First-principles data

MoSi2-type Ti2Pd [#139] / PET-OMAD-S (machine-learned potential) / C44: 85.58 GPa / VRH Poisson's ratio: 0.341 / isotropic aggregate V_P: 5.301 km s⁻¹ / transverse wave speed c_T in a polycrystalline solid: 2.602 km s⁻¹ / θ_D from elastic constants: 348.7 K
NbVPd2 [#123] / MACE-MPA-0 (machine-learned potential) / C44: 105.5 GPa / VRH Poisson's ratio: 0.323
Sr3W2O9 [R-3m] / PET-MAD-S 1.6+D3(BJ) (machine-learned potential) / C44: 55.19 GPa / VRH Poisson's ratio: 0.272 / isotropic aggregate V_P: 5.514 km s⁻¹ / transverse wave speed c_T in a polycrystalline solid: 3.084 km s⁻¹ / θ_D from elastic constants: 438.5 K
wurtzite BeTe / DFT-r2SCAN / C44: 35.07 GPa / highest Gamma-point phonon wavenumber of the calculated cell: 502.1 cm⁻¹ / VRH Poisson's ratio: 0.213 / isotropic aggregate V_P: 4.813 km s⁻¹ / transverse wave speed c_T in a polycrystalline solid: 2.907 km s⁻¹ / θ_D from elastic constants: 337.9 K
La2ScInN4 [#123] / PET-MAD-S 1.6 (machine-learned potential) / C44: 92.99 GPa / VRH Poisson's ratio: 0.248 / isotropic aggregate V_P: 6.223 km s⁻¹ / transverse wave speed c_T in a polycrystalline solid: 3.604 km s⁻¹ / θ_D from elastic constants: 477.2 K
RbKCa2As2 [#99] / PET-OMat-S (machine-learned potential) / C44: 5.53 GPa / VRH Poisson's ratio: 0.294 / isotropic aggregate V_P: 3.475 km s⁻¹ / transverse wave speed c_T in a polycrystalline solid: 1.878 km s⁻¹ / θ_D from elastic constants: 190.8 K
Li4HgN2 [R-3m] / PET-OMAD-S (machine-learned potential) / C44: 39.35 GPa / VRH Poisson's ratio: 0.217 / isotropic aggregate V_P: 4.796 km s⁻¹ / transverse wave speed c_T in a polycrystalline solid: 2.882 km s⁻¹ / θ_D from elastic constants: 428.6 K
kesterite Cu2NiGeS4 / PET-OMat-S (machine-learned potential) / C44: 35.30 GPa / VRH Poisson's ratio: 0.348 / isotropic aggregate V_P: 4.984 km s⁻¹ / transverse wave speed c_T in a polycrystalline solid: 2.407 km s⁻¹ / θ_D from elastic constants: 307.0 K